Compound	Symmetry	Case	Functional	Remark	Result
Sn_Si in ScSi(010) (Sc-terminated, site depth 0.4 Å)	-	lattice constants c < a < b	BEEF-vdW on rescaled rev-vdW-DF2 geometries	the same calculation in rev-vdW-DF2 missed its lab check on pure metals; reference state: run without spin, though it may be magnetic	segregation energy relative to the equivalent site 5.4 Å below the surface (negative if this site is favored) -0.64 eV
gaseous CrO2	-	name: chromium dioxide	binary-encounter-Bethe (BEB) theory on G0W0 levels//ωB97X-D3(BJ)	not checked against measurements	peak electron-impact TICS 7.15 Å²; electron energy at the ionization cross section maximum 96 eV
thermal ALD of Ni2Al3 on Al-terminated Ni2Al3(10-11) from Ni(dmap)2, then AlH3(N(CH3)3)	-	doses: 10 Pa for 2 s then 100 Pa for 10 s, with 5 s purges, dmap: 1-dimethylamino-2-propoxide	a mean-field microkinetic model on rev-vdW-DF2 (worse than guessing on published processes)	this model missed its lab check; growth from the precursor alone may be false; the precursor already loosens a ligand as it lands; the model has no sink for the precursor's carbon, so any that stays limits growth; saturation is unsure, as dense layers rebuild the surface; by-products leave only because the model's crowding weakens their binding; the cycles deposit an excess of the co-reactant's metal, off the film's composition, with solid AlN favoured; the co-reactant alone keeps depositing its own metal	net areal density of Al atoms added per cycle at 100 °C 6700 atoms/nm²; net areal density of Ni atoms added per cycle at 100 °C 2.2 atoms/nm²; net areal density of Al atoms added per cycle at 200 °C 1.7e+06 atoms/nm²; net areal density of Ni atoms added per cycle at 200 °C 1.3 atoms/nm²
α-cristobalite SiO2(101) with 4.9 single silanols per nm²	-	C atom (in C4H10O2Sb; bonded to 2 H, O and C; C-O 1.43 Å, C-C 1.51 Å) of the adsorbed product of the step O-H* + Sb(OEt)3 → O-Sb(OEt)2* + EtOH, coverage 0.61 per nm²	HSE06 ΔSCF on r²SCAN+rVV10 geometries	its lab check passed, but had no case like this; the product may have lower forms; less sure, as electrons probably drifted into a level that the hole pulls down	C 1s binding energy (referenced to the vacuum level of the adsorbate-free surface, calibrated to one measured line) 291.50 eV
(0001)-oriented wurtzite AlN between shorted (111)-oriented platinum electrodes	-	8 cation planes thick, fcc Pt strained to fit the film, abrupt single-domain model, with 1/3 N removed and 1/3 O added for each outermost cation at its top interface, polarized toward the top interface	r²SCAN+rVV10	not checked against measurements	average out-of-plane polar displacement of cations relative to anions in the bulk 0.59 Å
reaction Ru(dmpd)2* → Ru(dmpd)* + dmpd* on Ru(0001) precovered with 5.0 O per nm²	-	1.59 nm² cell, dmpd: 2,4-dimethylpentadienyl	r²SCAN+rVV10//rev-vdW-DF2	the same calculation in rev-vdW-DF2 missed its lab check on clean surfaces' barriers; any barrier to entering the layer is left out; DFT didn't follow the whole path	transition-state level on the energy profile, with the gas-phase reactant as zero -1.15 eV
interstitial Cl in amorphous In-Ga-Zn oxide (In:Ga:Zn = 2:1:2)	-	Fermi level at the conduction band minimum, against ½Cl2	HISS	a learned potential made the glass; not checked against measurements	formation energy spread (1σ) over sites at charge -1 0.57 eV
the reaction HCHO* → HCO* + H* on Al/Cu-terminated θ-CuAl2(101)	-	-	harmonic transition-state theory on RPBE//rev-vdW-DF2	the surface itself rearranges	log10(k_rev/s⁻¹) at 300 °C, per site at unit coverages 10.9
α-Al2O3	-	carbon-gallium pair (CO–GaAl), ground-state configuration in each charge state	DD-r²SCAN	not checked against measurements	(0/-1) level relative to the valence band maximum 4.64 eV; d(ET − EV)/dp, 0/-1 level 9 meV/GPa; pressure coefficient of the (0/-1) transition level relative to the conduction band, as depth below the CBM 42 meV/GPa
amorphous In-Ga-Zn oxide (In:Ga:Zn = 5:1:6)	-	O atom (neighbours Zn at 2.01 Å (which has 4 O), Zn at 2.03 Å (4 O), In at 2.04 Å (5 O), In at 2.18 Å (6 O)), defect-free, quenched sample 7, 1 eV broadening, energy scale calibrated to ZnO's measured peak	r²SCAN with half a core hole	not checked against measurements; a learned potential made the glass	O K-edge absorption intensity at the top of peak 1 of 4 (as a cross section) 1.04 Mb; O K-edge XAS peak cross-section (peak 2 of 4) 0.96 Mb; σ_peak (O K-edge XAS, peak 3 of 4) 0.88 Mb; peak absorption cross section σ_peak at the oxygen K edge (4th peak out of 4) 0.60 Mb
manganese at the coincidence-lattice interface of rhodium (111) with the oxygen-terminated (0001) face of α-quartz SiO2	-	one solute per 0.81 nm² of interface, lattice-matched at 13:4 surface cells with a 13.9° twist, mismatch strain of -1.5% and -1.5% taken up by SiO2	DFT (PBEsol)	the same calculation in r2SCAN missed its lab check; an idealized interface, with no sites tried inside the SiO2; the fracture surfaces are metastable; the bare oxygen-rich face may have a lower form	Rice-Wang embrittlement energy per solute atom, signed negative for embrittlers and positive for cohesion enhancers, solute ending up on the Rh fracture surface 0.89 eV
cubic GaAs	-	tungsten dopant on a gallium site (WGa), ground-state configuration in each charge state	DD-r²SCAN	the spin is unsure	V_rel (q = 0) 3.5 Å³; minimum dE_f/dε over defect orientations for biaxial tensile strain in the (001) plane, charge state 0 -26 meV/%; maximum dE_f/dε over defect orientations for biaxial tensile strain in the (001) plane, charge state 0 -3 meV/%; strain derivative of the defect formation energy for uniaxial stress along [110] (tensile strain positive), charge state 0, minimum over defect orientations -13 meV/%; strain sensitivity of the defect formation energy under [110] uniaxial tensile stress, signed maximum over orientations (q = 0) -1 meV/%
product complex for the gas-phase ligand-exchange reaction ReF6 + AlH(CH3)2 → ReHF5 + Al(CH3)2F	-	in the doublet electronic state	ωB97X-D3(BJ)	-	r(Re–F) of the scissile bond 2.08 Å; Mayer bond order of the reaction's scissile Re–F bond 0.47; r(Al–H) of the scissile bond 3.75 Å; Mayer bond order of the reaction's scissile Al–H bond 0.00; rhenium–hydrogen distance for the bond that the reaction forms 1.61 Å; Re-H Mayer bond order (bond formed by the reaction) 0.94
rutile SnO2	P4_2/mnm	nitrogen dopant on an oxygen site (NO), net spin moment: 2 μB for charge +3, 1 μB for charge +2	HSE06 hybrid DFT	it has rearranged away from the named sites; one charge is never the lowest (negative U); such values missed their lab check	Franck–Condon energy EFC in final charge state +3, from the ground-state geometry of initial charge state +2 1.41 eV; Huang–Rhys factor in charge state +3, starting from the geometry of charge state +2 41; 1D effective phonon energy ħΩ, charge +3, +3/+2 CCD 30 meV; Franck–Condon energy EFC in final charge state +2, from the ground-state geometry of initial charge state +3 1.60 eV; Huang–Rhys factor in charge state +2, starting from the geometry of charge state +3 44; 1D effective phonon energy ħΩ, charge +2, +3/+2 CCD 33 meV
SiO2/Si0.75Ge0.25(001) strained to Si	-	Si dangling bond (backed by two Si and one Ge, a model of the Pb1 centre) with added S near the interface, d_int = 1.0 Å (in Si0.75Ge0.25, from interface #1)	TASK	one site in one model; shallow levels aren't counted; a lower structure may be missing; the passivant also bonds to other atoms; its rebonding leaves an atom further out short of a bond; its depth differs with its charge	stable charge state q at EF = EV (Si0.75Ge0.25) 0.00 e; stable charge state at the CBM of Si0.75Ge0.25 -1 e
shorted capacitor of wurtzite Al0.67Sc0.33N (0001) on Pt(111) and under Hf-ended HfN(111)	-	8 cation planes thick, ordered alloy with zigzag chains of the rarer cation, fcc Pt and rock-salt HfN strained to fit the film, abrupt single-domain model, at the top electrode	PBEsol with a finer k-mesh on r²SCAN+rVV10 geometries	the same calculation in r2SCAN+rVV10 missed its lab check; a band edge may be pinned at the Fermi level; includes any change in the interface's bonding	electron barrier change ΔΦn upon polarization switching (away from the electrode minus toward it) 0.47 eV
4H-SiC	P63mc	vanadium (V, which isn't a vacancy) on Si's site next to a vacancy of C, on the hexagonal site of C and the quasi-cubic site of Si, net spin 0 μB at charge -1 and 1 μB at charge -2, in a metastable form at charge -1	DD-r²SCAN	may be a broken-symmetry spin state; such values missed their lab check	PL FWHM (0 K, electron capture, initial charge -1) 0.38 eV; photoluminescence linewidth at 0 K for recombination of a valence-band hole with the defect in charge state -2 0.38 eV
SiH2Cl2 on bare WC(0001) (W termination)	-	adsorbed as the whole molecule, 1.14 per square nanometre	r²SCAN+rVV10	at best metastable, as a reacted form is lower in r2SCAN+rVV10	closest bonding distance of adsorbate Si to surface W 2.51 Å; closest bonding distance of adsorbate Cl to surface W 2.65 Å; closest bonding distance of adsorbate H to surface W 1.84 Å; largest Δd(Si-H) on adsorption 0.223 Å; largest Δd(Si-Cl) on adsorption 0.135 Å
CH2CH2I adsorbed on Mo(110) precovered with 10.7 O per nm²	-	1.12 nm² cell	optB88-vdW//rev-vdW-DF2	the same calculation in rev-vdW-DF2 missed its lab check on clean surfaces; the layer rearranges into a higher form than its reference, and a lower one may exist; an adsorbed state may be short-lived; the layer has a lower arrangement that the search missed	coverage-induced change in adsorption energy from the clean surface (positive if weaker) -0.04 eV
gas-phase dissociative ionization e⁻ + LaCl2(NEt2) → LaCl(NEt2)⁺ (rearranged) + Cl + 2 e⁻	-	-	CCSD(T)//ωB97X-D3(BJ)	not checked against measurements	thermochemical reaction threshold ΔE(0 K) 10.33 eV
cubic Y2O3	-	aluminum-nitrogen pair (AlY–NO), charge 0, C1 symmetry, atom: the defect's Al, with 3 O and 1 N as neighbours	r2SCAN meta-GGA	-	Einstein wavenumber ν̃_E in the stiffest direction with the remaining atoms held fixed 441 cm-1; single-atom vibrational frequency along the axis of intermediate stiffness with all other atoms frozen 415 cm-1; single-atom vibrational frequency in the softest direction with all other atoms frozen 387 cm-1
cubic SiC (3C, F-43m) with 3.12% of the silicon atoms replaced by cadmium (1.5×10²¹ cm⁻³)	-	neutral dopants on a regular lattice, r2SCAN cell of the dopant-free crystal, SOC off	r2SCAN meta-GGA	not checked against measurements	computed undoped host band gap 1.720 eV
amorphous InGaZnO4 with 6.9 OH per nm²	-	band of the O-H stretch of OH bonded to two Zn (mixed with the O-H stretch of OH bonded to Ga and In; one mode per cell) at the reacting site after the step O-H* + O-SiH3* → (O)2SiH2* + H2 (earlier: SiH3(NiPr2) binds at O-H and loses NiPr2 as HNiPr2), 1.2 nm² cell	DFT (PBEsol)	one small patch, and a learned potential made the glass; the product may have lower forms	d_avg of the bonds involved in the stretching mode 0.975 Å
exchange reaction SiH2I2(g) + SiH(CH3)3(g) → SiH3I(g) + SiI(CH3)3(g)	-	-	r²SCAN-D4//ωB97X-D3(BJ)	not checked against measurements	ΔH_rxn at 298 K -22.3 kJ/mol
the gas-phase ligand exchange Mo(CH2CHCH2)Cp(CO)2 + SiH3N(CH3)2 → Mo(N(CH3)2)Cp(CO)2 + SiH3CH2CHCH2	-	-	transition-state theory with Eckart tunneling on PW6B95-D3(BJ)//ωB97X-D3(BJ)	not checked against measurements; a lower saddle may exist	log₁₀ of the second-order rate constant (cm³ molecule⁻¹ s⁻¹) in the infinite-pressure limit at 100 °C -43.3; log₁₀ of the second-order rate constant (cm³ molecule⁻¹ s⁻¹) in the infinite-pressure limit at 200 °C -37.7; log₁₀ of the second-order rate constant (cm³ molecule⁻¹ s⁻¹) in the infinite-pressure limit at 300 °C -34.1; log₁₀ of the second-order rate constant (cm³ molecule⁻¹ s⁻¹) in the infinite-pressure limit at 400 °C -31.5
N vacancy with added S near the interface of SiO2 on the polar faces of GaN	-	1.3 Å deep in GaN, interface 1, Ga-face (0001) GaN/SiO2	HSE06 hybrid DFT	one site in one model; the defect moves or rebonds away from this site; includes a wider rearrangement of the stack; a lower state of another sort isn't counted; its rebonding leaves an atom further out short of a bond; not checked against measurements	energy cost of removing the bound S as a free atom with the Fermi energy at the valence band edge Ev of GaN 1.49 eV; energy released on binding a free S atom with the Fermi level in the middle of the GaN band gap 4.70 eV
rutile GeO2	P42/mnm	Hg on Ge's site, charge -2	r2SCAN meta-GGA	-	2-atom average of the O net atomic charge (Bader) at 2.1 Å from the defect center -1.24 e; 4-atom average of the O net atomic charge (Bader) at 2.2 Å from the defect center -1.28 e; 2-atom average of the Ge net atomic charge (Bader) at 2.9 Å from the defect center 2.61 e; 4-atom average of the O net atomic charge (Bader) at 3.3 Å from the defect center -1.30 e; 2-atom average of the Ge net atomic charge (Bader) at 3.4 Å from the defect center 2.59 e; Q_Ge (Bader, single atom at r = 3.5 Å from the defect centre) 2.59 e
polar orthorhombic (Pca21) Hf0.5Zr0.5O2 with Lu on 6.25% of the cation sites and compensating vacancies on 1.56% of the O sites	-	(111)-oriented film at -2% epitaxial strain, biaxial, one Hf15Zr15Lu2O63 special quasirandom structure, uniform switching through the t-phase	r2SCAN meta-GGA	not checked against measurements	energy barrier for polarization reversal 40.8 meV per formula unit; energy of the switched state referenced to the as-built state, dopants staying on the same sites 12.7 meV per formula unit; half the switched polarization along c 51.0 μC/cm2
elementary step cyclo[C(CH3)(SiH)CHCHCHCH]* → cyclo[C(CH3)(Si)CHCHCHCH]* + H* on ZrSi2(021) with Si termination (lattice setting c < a < b)	-	-	optB88-vdW//rev-vdW-DF2	the same calculation in rev-vdW-DF2 missed its lab check	energy barrier for the surface reaction from the adsorbed initial state 0.31 eV
the aqueous cleavage of the Ge-Si bond of Ge(OH)-Si at a corner of a ten-atom cage cut from silicon and capped with H, as on a (111) face, with Si elsewhere (a cluster model of SiGe) by F⁻	-	3 further explicit waters, etchant at 1 mol/L, direct path with no adduct	B3LYP-D4/C-PCM	this method missed its lab check; ωB97M-V's barriers for Ge and SiGe are far above those from measured etch rates	rise in G at 25 °C evaluated between the same two points as the ωB97M-V barrier 148.0 kJ/mol
reaction Ir(CH2CHCHCH2)(Cp)* → Ir(cyclo[CCHCHCHCH])(CH2CHCHCH2)* + H* on Ir(111) precovered with 7.4 O per nm²	-	surface cell area 1.61 nm²	harmonic transition-state theory on r²SCAN+rVV10//rev-vdW-DF2	the same calculation in rev-vdW-DF2 missed its lab check on clean surfaces' barriers; may be too fast, as any rise to the separated fragments isn't counted	log10 kf(200 °C) in s⁻¹ 9.6; log10 kf(300 °C) in s⁻¹ 10.3; log10 kf(400 °C) in s⁻¹ 10.9
a-InZnO (In:Zn = 1:2)	-	O atom (bonded to 3 Zn; 3.12 Å from the defect) at interstitial H (charge -1; as H on metal; nearest metals Zn at 1.6 Å, Zn at 1.7 Å, Zn at 3.2 Å, Zn at 3.2 Å and Zn at 3.2 Å)	HSE06 on r²SCAN geometries	such values missed their lab check; a learned potential made the glass; usually not the lowest form at this charge	oxygen-17 quadrupolar coupling C_Q 2.91 MHz